With HSE06 + SOC, we obtain for holes in Y₂GeO₄(CO₃) [P1̄, triclinic] (remark: The holes are so heavy that they may hop rather than move in bands, which the calculation assumes) a 300 K Seebeck coefficient when doped to 1e+18 carriers per cubic centimeter of 753 μV/K, a 300 K Seebeck coefficient when doped to 1e+19 carriers per cubic centimeter of 554 μV/K, a 300 K Seebeck coefficient when doped to 1e+20 carriers per cubic centimeter of 356 μV/K and a 300 K Seebeck coefficient when doped to 1e+21 carriers per cubic centimeter of 158 μV/K. With r²SCAN + SOC, we obtain for electron carriers in diindium pentatelluride (In₂Te₅) [I4/m, tetragonal] (remark: The undoped crystal's own electrons and holes change the coefficient by 10 μV/K or more up to 10¹⁸ per cm³ at 900 K, and the second set's often at heavier doping and lower temperature too. Those values hang on the gap, and on giving electrons and holes the same relaxation time. r2SCAN usually makes a gap too narrow. HSE06 gives these bands a gap of 1.45 eV) a 300 K Seebeck coefficient when doped to 1e+18 carriers per cubic centimeter of -480 μV/K, a 300 K Seebeck coefficient when doped to 1e+19 carriers per cubic centimeter of -289 μV/K, a 300 K Seebeck coefficient when doped to 1e+20 carriers per cubic centimeter of -137 μV/K and a 300 K Seebeck coefficient when doped to 1e+21 carriers per cubic centimeter of -51 μV/K. With r²SCAN + SOC, we obtain for electron carriers in BaGeB₂Se₆ [P1, triclinic] a 300 K Seebeck coefficient when doped to 1e+18 carriers per cubic centimeter of -644 μV/K, a 300 K Seebeck coefficient when doped to 1e+19 carriers per cubic centimeter of -447 μV/K, a 300 K Seebeck coefficient when doped to 1e+20 carriers per cubic centimeter of -260 μV/K and a 300 K Seebeck coefficient when doped to 1e+21 carriers per cubic centimeter of -101 μV/K. With r²SCAN + SOC, we obtain for electrons in GaNbO4 [C2/m] a 300 K Seebeck coefficient when doped to 1e+18 carriers per cubic centimeter of -666 μV/K, a 300 K Seebeck coefficient when doped to 1e+19 carriers per cubic centimeter of -468 μV/K, a 300 K Seebeck coefficient when doped to 1e+20 carriers per cubic centimeter of -270 μV/K and a 300 K Seebeck coefficient when doped to 1e+21 carriers per cubic centimeter of -89 μV/K. Calculations on electron carriers in WMoS₄ [P6̄m2, hexagonal] with HSE06 + SOC yield a 300 K Seebeck coefficient when doped to 1e+18 carriers per cubic centimeter of -536 μV/K, a 300 K Seebeck coefficient when doped to 1e+19 carriers per cubic centimeter of -338 μV/K, a 300 K Seebeck coefficient when doped to 1e+20 carriers per cubic centimeter of -150 μV/K and a 300 K Seebeck coefficient when doped to 1e+21 carriers per cubic centimeter of -63 μV/K. Calculations on electron carriers in RbCuPdSe₅ [P2₁/m, monoclinic] with HSE06 + SOC yield a 300 K Seebeck coefficient when doped to 1e+18 carriers per cubic centimeter of -541 μV/K, a 300 K Seebeck coefficient when doped to 1e+19 carriers per cubic centimeter of -344 μV/K, a 300 K Seebeck coefficient when doped to 1e+20 carriers per cubic centimeter of -157 μV/K and a 300 K Seebeck coefficient when doped to 1e+21 carriers per cubic centimeter of -48 μV/K. With HSE06 + SOC, we obtain for holes in CaSnSiO5 [C2/c] a 300 K Seebeck coefficient when doped to 1e+18 carriers per cubic centimeter of 695 μV/K, a 300 K Seebeck coefficient when doped to 1e+19 carriers per cubic centimeter of 496 μV/K, a 300 K Seebeck coefficient when doped to 1e+20 carriers per cubic centimeter of 299 μV/K and a 300 K Seebeck coefficient when doped to 1e+21 carriers per cubic centimeter of 111 μV/K. With HSE06, we obtain for electron carriers in CsSmS₂ [R3̄m, rhombohedral] a 300 K Seebeck coefficient when doped to 1e+18 carriers per cubic centimeter of -514 μV/K, a 300 K Seebeck coefficient when doped to 1e+19 carriers per cubic centimeter of -318 μV/K, a 300 K Seebeck coefficient when doped to 1e+20 carriers per cubic centimeter of -139 μV/K and a 300 K Seebeck coefficient when doped to 1e+21 carriers per cubic centimeter of -36 μV/K. Calculations on holes in KLiPO₃F·H₂O [P2₁/c, monoclinic] with r²SCAN + SOC (remark: The holes are so heavy that they may hop rather than move in bands, which the calculation assumes) yield a 300 K Seebeck coefficient when doped to 1e+18 carriers per cubic centimeter of 774 μV/K, a 300 K Seebeck coefficient when doped to 1e+19 carriers per cubic centimeter of 576 μV/K, a 300 K Seebeck coefficient when doped to 1e+20 carriers per cubic centimeter of 377 μV/K and a 300 K Seebeck coefficient when doped to 1e+21 carriers per cubic centimeter of 171 μV/K. With r²SCAN + SOC, we obtain for electron carriers in Ag₂TeS₃ [Cc, monoclinic] a 300 K Seebeck coefficient when doped to 1e+18 carriers per cubic centimeter of -550 μV/K, a 300 K Seebeck coefficient when doped to 1e+19 carriers per cubic centimeter of -355 μV/K, a 300 K Seebeck coefficient when doped to 1e+20 carriers per cubic centimeter of -178 μV/K and a 300 K Seebeck coefficient when doped to 1e+21 carriers per cubic centimeter of -51 μV/K. With r²SCAN + SOC, we obtain for holes in ammonium tetrafluorogallate (NH₄GaF₄) [I4/mcm, tetragonal] (remark: The holes are so heavy that they may hop rather than move in bands, which the calculation assumes) a 300 K Seebeck coefficient when doped to 1e+18 carriers per cubic centimeter of 802 μV/K, a 300 K Seebeck coefficient when doped to 1e+19 carriers per cubic centimeter of 604 μV/K, a 300 K Seebeck coefficient when doped to 1e+20 carriers per cubic centimeter of 408 μV/K and a 300 K Seebeck coefficient when doped to 1e+21 carriers per cubic centimeter of 224 μV/K. With r²SCAN + SOC, we obtain for electron carriers in matlockite-type barium hydride chloride a 300 K Seebeck coefficient when doped to 1e+18 carriers per cubic centimeter of -420 μV/K, a 300 K Seebeck coefficient when doped to 1e+19 carriers per cubic centimeter of -228 μV/K and a 300 K Seebeck coefficient when doped to 1e+20 carriers per cubic centimeter of -77 μV/K. With r²SCAN + SOC, we obtain for holes in DyRh₃C [Pm3̄m, cubic] (remark: The undoped crystal's own electrons and holes change the coefficient by 10 μV/K or more up to 10²⁰ per cm³ at 300 K, up to 10²⁰ at 600 K and up to 10²¹ at 900 K, and the second set's often at heavier doping and lower temperature too. Those values, of which some even have their sign reversed, hang on the overlap, and on giving electrons and holes the same relaxation time. r2SCAN can close a real gap. In the DFT code and without spin-orbit coupling, HSE06 gives these bands no gap) a 300 K Seebeck coefficient when doped to 1e+18 carriers per cubic centimeter of -10 μV/K, a 300 K Seebeck coefficient when doped to 1e+19 carriers per cubic centimeter of -10 μV/K, a 300 K Seebeck coefficient when doped to 1e+20 carriers per cubic centimeter of -9 μV/K and a 300 K Seebeck coefficient when doped to 1e+21 carriers per cubic centimeter of 17 μV/K. With HSE06 + SOC, we obtain for electrons in SrGaAlSe4 [P4/nbm] a 300 K Seebeck coefficient when doped to 1e+18 carriers per cubic centimeter of -357 μV/K, a 300 K Seebeck coefficient when doped to 1e+19 carriers per cubic centimeter of -171 μV/K and a 300 K Seebeck coefficient when doped to 1e+20 carriers per cubic centimeter of -51 μV/K. Calculations on electron carriers in AlSiS [R3̄m, rhombohedral] with r²SCAN + SOC (remark: The undoped crystal's own electrons and holes change the coefficient by 10 μV/K or more up to 10¹⁸ per cm³ at 900 K, and the second set's often at heavier doping and lower temperature too. Those values hang on the gap, and on giving electrons and holes the same relaxation time. r2SCAN usually makes a gap too narrow. HSE06 gives these bands a gap of 1.47 eV) yield a 300 K Seebeck coefficient when doped to 1e+18 carriers per cubic centimeter of -554 μV/K, a 300 K Seebeck coefficient when doped to 1e+19 carriers per cubic centimeter of -357 μV/K, a 300 K Seebeck coefficient when doped to 1e+20 carriers per cubic centimeter of -168 μV/K and a 300 K Seebeck coefficient when doped to 1e+21 carriers per cubic centimeter of -40 μV/K. Calculations on electron carriers in BaSbO(BO₃) [Pnma, orthorhombic] with r²SCAN + SOC yield a 300 K Seebeck coefficient when doped to 1e+18 carriers per cubic centimeter of -547 μV/K, a 300 K Seebeck coefficient when doped to 1e+19 carriers per cubic centimeter of -350 μV/K, a 300 K Seebeck coefficient when doped to 1e+20 carriers per cubic centimeter of -166 μV/K and a 300 K Seebeck coefficient when doped to 1e+21 carriers per cubic centimeter of -69 μV/K. With r²SCAN + SOC, we obtain for electrons in HgZnSeS [R3m] (remark: The undoped crystal's own electrons and holes change the coefficient by 10 μV/K or more up to 10¹⁸ per cm³ at 900 K, and the second set's often at heavier doping and lower temperature too. Those values hang on the gap, and on giving electrons and holes the same relaxation time. r2SCAN usually makes a gap too narrow. HSE06 gives these bands a gap of 1.18 eV) a 300 K Seebeck coefficient when doped to 1e+18 carriers per cubic centimeter of -178 μV/K and a 300 K Seebeck coefficient when doped to 1e+19 carriers per cubic centimeter of -58 μV/K. With r²SCAN + SOC, we obtain for holes in Hf₃Pd₄As₄ [Pm, monoclinic] (remark: The undoped crystal's own electrons and holes change the coefficient by 10 μV/K or more up to 10²⁰ per cm³ at 300 K, up to 10²⁰ at 600 K and up to 10²¹ at 900 K, and the second set's often at heavier doping and lower temperature too. Those values, of which some even have their sign reversed, hang on the overlap, and on giving electrons and holes the same relaxation time. r2SCAN can close a real gap. HSE06 gives these bands no gap) a 300 K Seebeck coefficient when doped to 1e+18 carriers per cubic centimeter of -15 μV/K, a 300 K Seebeck coefficient when doped to 1e+19 carriers per cubic centimeter of -14 μV/K, a 300 K Seebeck coefficient when doped to 1e+20 carriers per cubic centimeter of -4 μV/K and a 300 K Seebeck coefficient when doped to 1e+21 carriers per cubic centimeter of 26 μV/K. With HSE06 + SOC, we obtain for electron carriers in zirconium triselenide (ZrSe₃) [Cmcm, orthorhombic] a 300 K Seebeck coefficient when doped to 1e+18 carriers per cubic centimeter of -537 μV/K, a 300 K Seebeck coefficient when doped to 1e+19 carriers per cubic centimeter of -341 μV/K, a 300 K Seebeck coefficient when doped to 1e+20 carriers per cubic centimeter of -162 μV/K and a 300 K Seebeck coefficient when doped to 1e+21 carriers per cubic centimeter of -38 μV/K. With r²SCAN + SOC, we obtain for holes in Ca₄MgSe₅ [R3̄m, rhombohedral] a 300 K Seebeck coefficient when doped to 1e+18 carriers per cubic centimeter of 472 μV/K, a 300 K Seebeck coefficient when doped to 1e+19 carriers per cubic centimeter of 282 μV/K, a 300 K Seebeck coefficient when doped to 1e+20 carriers per cubic centimeter of 121 μV/K and a 300 K Seebeck coefficient when doped to 1e+21 carriers per cubic centimeter of 35 μV/K. Calculations on holes in β-SbO2 [C2/c] with r²SCAN + SOC yield a 300 K Seebeck coefficient when doped to 1e+18 carriers per cubic centimeter of 640 μV/K, a 300 K Seebeck coefficient when doped to 1e+19 carriers per cubic centimeter of 442 μV/K, a 300 K Seebeck coefficient when doped to 1e+20 carriers per cubic centimeter of 246 μV/K and a 300 K Seebeck coefficient when doped to 1e+21 carriers per cubic centimeter of 87 μV/K. Calculations on electron carriers in Ag₂HgSiSe₂S₂ [Fmm2, orthorhombic] with HSE06 + SOC yield a 300 K Seebeck coefficient when doped to 1e+18 carriers per cubic centimeter of -270 μV/K, a 300 K Seebeck coefficient when doped to 1e+19 carriers per cubic centimeter of -105 μV/K and a 300 K Seebeck coefficient when doped to 1e+20 carriers per cubic centimeter of -29 μV/K. With r²SCAN + SOC, we obtain for holes in CaNbVO6 [P-31c] a 300 K Seebeck coefficient when doped to 1e+18 carriers per cubic centimeter of 746 μV/K, a 300 K Seebeck coefficient when doped to 1e+19 carriers per cubic centimeter of 548 μV/K, a 300 K Seebeck coefficient when doped to 1e+20 carriers per cubic centimeter of 350 μV/K and a 300 K Seebeck coefficient when doped to 1e+21 carriers per cubic centimeter of 157 μV/K. Calculations on holes in DyBi₂O₄Cl [P4/mmm, tetragonal] with r²SCAN + SOC yield a 300 K Seebeck coefficient when doped to 1e+18 carriers per cubic centimeter of 581 μV/K, a 300 K Seebeck coefficient when doped to 1e+19 carriers per cubic centimeter of 384 μV/K, a 300 K Seebeck coefficient when doped to 1e+20 carriers per cubic centimeter of 196 μV/K and a 300 K Seebeck coefficient when doped to 1e+21 carriers per cubic centimeter of 80 μV/K.